First-principles data

clean (101) surface of anatase TiO₂ with 7.8 O nm⁻² exchanged for F at a ratio of 2 F per O, 1.16 nm² supercell / HSE06//r2SCAN+rVV10 (remark: a rebuilt layer, which a real surface needn't reach) / shift of the vacuum level from the unmodified surface (against the potential deep in the slab) 1.98 eV
initially clean amorphous HfO₂ after adsorption of 2.5 HCl/nm², 1.20 nm² supercell / rev-vdW-DF2//r2SCAN+rVV10 (remark: a rebuilt layer, which a real surface needn't reach; one patch of a glass that a learned potential made) / shift of the vacuum level from the unmodified surface (against the potential deep in the slab) -0.05 eV
hydroxylated rutile SnO2(110), with 4.7 terminal OH and 4.7 bridging OH per nm², after replacing 2.3 OH per nm² by F, 1.29 nm² supercell / r2SCAN+rVV10 (remark: sensitive to the slab's thickness) / shift of the vacuum level from the unmodified surface (against the potential deep in the slab) 0.54 eV
initially bare monoclinic ZrO2(-111), after replacing 6.8 O per nm² by 2 Br each, 1.33 nm² cell / HSE06//r2SCAN+rVV10 (remark: a rebuilt layer, which a real surface needn't reach) / shift of the vacuum level from the unmodified surface (against the potential deep in the slab) 1.44 eV
(111)-oriented bixbyite-phase In₂O₃ with HBr adsorbed on its previously bare surface at an areal density of 1.7 nm⁻², 1.78 nm² supercell / r2SCAN+rVV10 / shift of the vacuum level from the unmodified surface (against the potential deep in the slab) -0.05 eV
initially adsorbate-free β-Si₃N₄(0001) surface in a rearranged configuration, with N atoms replaced at an areal density of 4.0 nm⁻², each by 3 F, 1.50 nm² supercell / r2SCAN+rVV10 (remark: a rebuilt layer, which a real surface needn't reach) / shift of the vacuum level from the unmodified surface (against the potential deep in the slab) 1.12 eV
restructured a-InGaZnO₄ with OH groups after adsorption of 0.9 HCl molecules per nm², 1.16 nm² supercell / r2SCAN+rVV10 (remark: a rebuilt layer, which a real surface needn't reach; one patch of a glass that a learned potential made) / shift of the vacuum level from the unmodified surface (against the potential deep in the slab) 0.47 eV
initially bare Si0.5Ge0.5(100), with buckled dimers (p(2×2)), after adsorbing 0.8 HCl per nm², 1.23 nm² supercell / rev-vdW-DF2//r2SCAN+rVV10 (remark: one random arrangement of the alloy; r2SCAN+rVV10 missed its lab check on level shifts) / shift of the vacuum level from the unmodified surface (against the potential deep in the slab) 0.11 eV
GaN(0001), with OH on three in four of the top Ga atoms and H2O on the rest, after replacing 2.9 OH per nm² by Br, 1.05 nm² cell / HSE06//r2SCAN+rVV10 (remark: a rebuilt layer, which a real surface needn't reach; the polar slab has an unscreened field; the starting surface has a lower form) / shift of the vacuum level from the unmodified surface (against the potential deep in the slab) 0.45 eV
rearranged form of bare β-Ga2O3(010), after replacing 7.3 O per nm² by S, 1.37 nm² supercell / r2SCAN+rVV10 (remark: a rebuilt layer, which a real surface needn't reach) / shift of the vacuum level from the unmodified surface (against the potential deep in the slab) -0.64 eV
Si(100)-(2×1), with one H on each dimer atom, after replacing 6.8 H per nm² by Br, 1.18 nm² cell / RPBE//r2SCAN+rVV10 (remark: r2SCAN+rVV10 missed its lab check on level shifts) / shift of the vacuum level from the unmodified surface (against the potential deep in the slab) 0.73 eV
wurtzite ZnO(0001) hydroxylated with 5.6 bridging OH per nm², after adsorption of 7.4 HCl per nm², 1.08 nm² supercell / HSE06//r2SCAN+rVV10 (remark: a rebuilt layer, which a real surface needn't reach; the polar slab has an unscreened field) / shift of the vacuum level from the unmodified surface (against the potential deep in the slab) 2.74 eV
clean p(2×2)-reconstructed Ge(100) surface with asymmetric (buckled) dimers after uptake of 1.6 Br atoms/nm², 1.28 nm² supercell / HSE06//r2SCAN+rVV10 (remark: r2SCAN+rVV10 missed its lab check on level shifts) / shift of the vacuum level from the unmodified surface (against the potential deep in the slab) 0.50 eV
restructured a-Al₂O₃ with OH groups after adsorption of 1.8 HCl molecules per nm², 1.11 nm² supercell / HSE06//r2SCAN+rVV10 (remark: a rebuilt layer, which a real surface needn't reach; one patch of a glass that a learned potential made) / shift of the vacuum level from the unmodified surface (against the potential deep in the slab) 0.74 eV
F-containing amorphous SiO₂ (restructured, HF uptake of 4.1 molecules nm⁻²), 1.45 nm² supercell / r2SCAN+rVV10 (remark: a rebuilt layer, which a real surface needn't reach; one patch of a glass that a learned potential made) / shift of the vacuum level from the unmodified surface (against the potential deep in the slab) -0.35 eV
monolayer MoS₂ with 8.6 Cl per nm² adsorbed, 1.40 nm² supercell / rev-vdW-DF2//r2SCAN+rVV10 (remark: a rebuilt layer, which a real surface needn't reach) / shift of the vacuum level from the unmodified surface (against the potential deep in the slab) 0.93 eV
AlN(10-10), with one OH on each top Al and one H on each top N, after adsorbing 1.1 HF per nm², 0.93 nm² supercell / r2SCAN+rVV10 (remark: a rebuilt layer, which a real surface needn't reach; the starting surface has a lower form) / shift of the vacuum level from the unmodified surface (against the potential deep in the slab) -0.86 eV